{"formula": "superlattice of alternating rutile TiO₂ and GeO₂ layers in the (101) orientation", "case": "1 and 1 cation planes in turn, stress-free", "xc": "PBEsol", "remark": "not checked against measurements", "energy relative to 0.5 rutile TiO2 + 0.5 rutile GeO2 [meV per formula unit]": 114.5}
{"formula": "rutile TiO2 with 4 Ge for Ti in 8 formula units", "case": "one quasi-random cell, stress-free", "xc": "PBEsol", "remark": "not checked against measurements", "energy relative to 0.5 rutile TiO2 + 0.5 rutile GeO2 [meV per formula unit]": 62.2}